| Compound | Symmetry | Theory | Remark | ΔE$_f$ [eV per atom] |
|---|---|---|---|---|
| MgGa2Se4 | P-42m | rSCAN | doubtful: it includes the strain energy of another functional's geometry | -0.9 |
| α-NaFeO2-type HfSrN$_2$ | R-3m | PET-MAD-S 1.6 (machine-learned potential) | - | -1.6 |
| Ta2Pd | P4/nmm | DFT-PBEsol | - | -0.3 |
| cadmium mercury zinc sulfide (CdHg$_2$ZnS$_4$) | I-42m | mBEEF | - | -0.5 |
| Zn4S2SeTe | Amm2 | hybrid DFT (HSE06) | - | -0.8 |
| hafnium zirconium molybdenum silicide (Hf$_2$ZrMoSi$_2$) | Fmm2 | optB86b-vdW | - | -0.6 |
| In$_5$Al$_2$As$_4$Bi$_3$ | R3m | DFT (r2SCAN) | - | -0.2 |
| Pb$_2$SeTe | Pmm2 | PET-OMat-S (machine-learned potential) | - | -0.5 |